Simulation summary

Compound	Symmetry	System	Functional	Surface energy per unit area [J/m^2]
Ca4N2ClI	R-3m	(11-20) surface, 5.5 Å film	r²SCAN	0.90